formula  symmetry  case  functional  result
orthorhombic Ba2CdO3  Immm  -  SevenNet-0 (machine-learned potential)  lowest zone-center optical phonon frequency (negative if imaginary) -116.4 1/cm
orthorhombic InSbTe3  Cmc21  -  r²SCAN+D3(BJ)  lowest zone-center optical phonon frequency (negative if imaginary) 33.49 1/cm
hexagonal ScPdGa  P-6m2  -  PET-OMat-S (machine-learned potential)  lowest zone-center optical phonon frequency (negative if imaginary) 90.01 1/cm
trigonal SnPAsO6  P312  at the lattice parameters of SnVAsO6  MACE-MPA-0 (machine-learned potential)  lowest zone-center optical phonon frequency (negative if imaginary) 60.24 1/cm
trigonal Sc2CF2  P-3m1  -  PET-MAD-S 1.6 (machine-learned potential)  lowest zone-center optical phonon frequency (negative if imaginary) 180.4 1/cm; orientation-averaged phonon thermal conductivity at 300 K 17.40 W m⁻¹ K⁻¹; κph(300 K) perpendicular to the c axis 24.52 W m⁻¹ K⁻¹; c-axis phonon thermal conductivity κph at T = 300 K 3.148 W m⁻¹ K⁻¹; average κL at 300 K (isotopically pure) 17.40 W m⁻¹ K⁻¹
tetragonal Y2IrSi2  P4/mbm  -  PET-OMAD-S (machine-learned potential)  lowest zone-center optical phonon frequency (negative if imaginary) 51.20 1/cm
rhombohedral ordered Hg0.8Cd0.2Se0.2Te0.8  R3m  sheared by +3.6% between the [11-20] and [0001] axes  PBEsol  lowest zone-center optical phonon frequency (negative if imaginary) 15.60 1/cm
tetragonal Ca3AuSn2  P4/mmm  -  SevenNet-l3i5 (machine-learned potential)  lowest zone-center optical phonon frequency (negative if imaginary) 40.42 1/cm
C5H3ClN2O2  P1  at 6 GPa  HSE06+D3(BJ)  lowest zone-center optical phonon frequency (negative if imaginary) 85.75 1/cm
rutile GeO2  P42/mnm  +3% shear strain between [001] and [100]  r2SCAN  lowest zone-center optical phonon frequency (negative if imaginary) 165.5 1/cm
trigonal Al3NP2  P3m1  -  PET-MAD-S 1.6+D3(BJ) (machine-learned potential)  lowest zone-center optical phonon frequency (negative if imaginary) 100.5 1/cm
Rb2HOBr  P21/m  -1% uniaxial strain along [001]  r2SCAN  lowest zone-center optical phonon frequency (negative if imaginary) 37.64 1/cm; one-third of the trace of the high-frequency dielectric tensor 2.416; isotropically averaged refractive index n(λ → ∞) 1.554
trigonal Sn3S2Se4  P-3m1  biaxially strained by +3% in the (0001) plane  HSE06+D3  lowest zone-center optical phonon frequency (negative if imaginary) 16.01 1/cm
tetragonal Hf4CoAg  P4/mmm  -  HSE06  lowest zone-center optical phonon frequency (negative if imaginary) 58.70 1/cm
In3AlN4  R3m  -  PBEsol  lowest zone-center optical phonon frequency (negative if imaginary) 62.76 1/cm
Sn2O3  P21/c  -  r2SCAN  lowest zone-center optical phonon frequency (negative if imaginary) 67.38 1/cm; one-third of the trace of the high-frequency dielectric tensor 5.761; isotropically averaged refractive index n(λ → ∞) 2.400